DFT results

Compound  Symmetry  Functional  Energy width of the hyperbolic regime [eV]  CIELAB chroma C*_ab  CIELAB L*  Redness (a*)  b* value  Smallest eigenvalue of the plasma frequency tensor [eV]
Ba-Pd-Ag compound BaPd4Ag8  I4/mmm  r2SCAN meta-GGA  0.00  5  77  3  4  4.66
Mg-Pd-Au compound MgPdAu4  C2/m  r2SCAN meta-GGA  0.00  7  80  4  6  6.56
Mg-Ir-Sn compound Mg2IrSn  F-43m  r2SCAN meta-GGA  0.00  3  69  -3  0.0  5.73